Simulation summary

crystal	symmetry	case	method	remark	result
trigonal In₂Mg₃Pd₄	P3̄m1	-	r2SCAN	-	ΔEf -0.63 eV per atom
tetragonal BiHf₂SbTi₂	I4mm	-	LDA	-	density of states within about 0.2 eV of the Fermi energy 0.630 states/eV per atom
orthorhombic As₂B₂NSb	Imm2	-	HSE06	-	calculated band gap 0.00 eV
Mo5Mn3	P4/mmm	-	r2SCAN	doubtful	magnetic moment per atom 0.77 μB per atom
orthorhombic Ga₂SeTe₃Tl₂	Fmm2	-	PBEsol	-	density 7.380 g/cm3; mean nearest-neighbor separation 2.749 Å; lattice parameter along the a axis 6.660 Å; b lattice parameter 11.61 Å; lattice constant c 11.76 Å; mean distance between the thallium site and the 10 closest atoms 3.455 Å
tetragonal AgGeInTe₄Zn	I4̄	-	r2SCAN	-	calculated band gap 0.72 eV
tetragonal Al₈Ni₃Rh₃Ru₂	P4/mmm	ε_biax = +0.5% in the (001) plane	r2SCAN	-	out-of-plane strain normal to (001) -0.405 %
orthorhombic IrMnZr	Imma	-	PET-OMat-S (machine-learned potential)	-	ΔEf -0.62 eV per atom
Ga4SbN3	P63mc	-	r2SCAN	-	density 6.126 g/cm3; mean nearest-neighbor separation 2.070 Å; lattice parameter along the a axis 7.030 Å; lattice constant c 5.607 Å; mean distance between the nitrogen site and the 4 closest atoms 2.037 Å
ZrRuCo4	F-43m	-	LDA	-	magnetic moment per atom 1.01 μB per atom
orthorhombic Be₈HfSc₃	Fmmm	-	r2SCAN+SOC	-	density of states within about 0.4 eV of the Fermi energy 0.585 states/eV per atom
orthorhombic C₂H₆Br₅SeTa	Cmc2₁	under an applied pressure of 1 GPa	HSE06+D3(BJ)	-	calculated min. direct gap 2.824 eV
triclinic C₃H₃N₇S₃	P1̄	under an applied pressure of 1.5 GPa	r2SCAN+D3(BJ)	doubtful: the cell isn't fully relaxed	hole eff. mass (directional harmonic avg.) 4.096 mₑ
Al4Bi3Sb	I4mm	-	HSE06	doubtful: it relaxed to a cell whose proportions differ from the given one's by over 8%	average volume per atom 30.9 Å³ per atom
orthorhombic HfO₅Y₂	Cmcm	ε_biax = +2.4% in the (001) plane	r2SCAN	-	lattice parameter along the a axis 4.183 Å; b lattice parameter 11.44 Å; lattice constant c 10.65 Å; density 5.686 g/cm3; mean nearest-neighbor separation 2.129 Å; minimum first-shell distance around Hf 2.021 Å
cubic CoGaMnTi	F4̄3m	-	LDA	-	ΔEf -0.40 eV per atom